DFT results

HSE06+BSE predicts that Ba<sub>2</sub>LaO<sub>6</sub>Sb in R-3 (remark: doubtful) has a binding energy of the lowest direct exciton of 0.833 eV and a refractive index at 589 nm with excitons of 2.028.
HSE06+BSE predicts that F<sub>6</sub>InNaRb<sub>2</sub> in I4/m (+3.6% biaxial strain in the (110) plane, other dimensions held) has a binding energy of the lowest direct exciton of 2.211 eV, an energy of the lowest bright exciton of 5.727 eV and a refractive index at 589 nm with excitons of 1.506.
HSE06+BSE gives Br<sub>4</sub>ClILa<sub>2</sub> in Amm2 (at 2 GPa) (remark: doubtful) a binding energy of the lowest direct exciton of 0.637 eV and a refractive index at 589 nm with excitons of 2.251.
HSE06+BSE gives Cs2TlCl3 in Immm (+1.5% biaxial strain in the (001) plane) a binding energy of the lowest direct exciton of 1.319 eV, an energy of the lowest bright exciton of 3.798 eV and a refractive index at 589 nm with excitons of 1.919.
G0W0+BSE gives BrCaClH<sub>2</sub>O<sub>2</sub>Sr in Cm (on the lattice of SrH2PbO2BrCl) a binding energy of the lowest direct exciton of 0.667 eV, an energy of the lowest bright exciton of 6.039 eV and a refractive index at 589 nm with excitons of 1.768.
G0W0+BSE predicts that rubidium iodate in R3m (on the lattice of CsIO3) has a binding energy of the lowest direct exciton of 1.102 eV, an energy of the lowest bright exciton of 4.203 eV and a refractive index at 589 nm with excitons of 1.815.
HSE06+BSE predicts that Ba<sub>2</sub>BrClH<sub>2</sub>O<sub>2</sub> in P3m1 (on the lattice of Sr2H2O2ClBr) has a binding energy of the lowest direct exciton of 0.895 eV and a refractive index at 589 nm with excitons of 1.917.
HSE06+BSE gives bcc SF6 in Im-3m a binding energy of the lowest direct exciton of 4.786 eV, an energy of the lowest bright exciton of 6.441 eV and a refractive index at 589 nm with excitons of 1.385.
G0W0+BSE gives beta-selenium(IV) oxide in Pmc2<sub>1</sub> a binding energy of the lowest direct exciton of 1.119 eV, an energy of the lowest bright exciton of 4.845 eV and a refractive index at 589 nm with excitons of 2.108. Experimentally, SeO2 (P42/mbc) has a refractive index of 1.76 (at 589 nm).
HSE06+BSE gives CsCaCl3 in P4/mbm a binding energy of the lowest direct exciton of 1.138 eV and a refractive index at 589 nm with excitons of 1.817. Experimentally, CsCaCl3 (Pm-3m) has a refractive index of 1.603 (at 589 nm).
HSE06+BSE gives fergusonite yttrium tantalate in C2/c (at 1.5 GPa) a binding energy of the lowest direct exciton of 0.850 eV, an energy of the lowest bright exciton of 5.327 eV and a refractive index at 589 nm with excitons of 2.162.
G0W0+BSE predicts that CaZrCl6 in Fm-3m has a binding energy of the lowest direct exciton of 1.971 eV, an energy of the lowest bright exciton of 5.295 eV and a refractive index at 589 nm with excitons of 1.695.
HSE06+BSE predicts that BeBrI<sub>3</sub>Zn in P1 has a binding energy of the lowest direct exciton of 1.096 eV, an energy of the lowest bright exciton of 3.657 eV and a refractive index at 589 nm with excitons of 2.092.
HSE06+BSE predicts that B1 rubidium chloride has a binding energy of the lowest direct exciton of 1.100 eV, an energy of the lowest bright exciton of 5.069 eV and a refractive index at 589 nm with excitons of 1.698. In the lab, it shows a refractive index of 1.549 (at 300 nm).
HSE06+BSE gives Br<sub>4</sub>LiNaSr in Cm (at 4 GPa) a binding energy of the lowest direct exciton of 0.779 eV and a refractive index at 589 nm with excitons of 1.995.
HSE06+BSE gives F<sub>4</sub>SbTl in C2 (-2% biaxial strain in the (001) plane) a binding energy of the lowest direct exciton of 1.230 eV, an energy of the lowest bright exciton of 4.194 eV and a refractive index at 589 nm with excitons of 1.903.